| formula | case | theory | minimum O–Mo bond length [Å] | largest bonded O–Mo distance [Å] | oxygen–tungsten bond distance to the adsorbate [Å] |
|---|---|---|---|---|---|
| Mo(110) slab with a p(2×1) array of O adatoms in threefold-coordinated hollows (½ monolayer) | surface O atom (bonded to 3 Mo, and to W of the adsorbate; 0.1 Å above the adsorbate-free surface's top heavy atom) beside intact adsorbed WF6, coverage 0.89 per nm² | r2SCAN+rVV10 | 2.12 | 2.21 | 1.97 |